When the gas-phase dissociative ionization e⁻ + SiMe2(NiPr2) → SiMe(NiPr2)⁺ + CH3 + 2 e⁻ is calculated with r2SCAN-D4//ωB97X-D3(BJ) (remark: not checked against measurements), the thermochemical threshold energy at 0 K is 9.05 eV.
When the gas-phase ion-pair formation e⁻ + Fe(CO)3(CNMe) → Fe(CO)3⁺ + CNMe⁻ (as loosely held pieces) + e⁻ (CNMe: methyl isocyanide) is calculated with PBE0-D3(BJ)//ωB97X-D3(BJ) (remark: not checked against measurements; a ground state's spin is unsure), the thermochemical threshold energy at 0 K is 9.01 eV.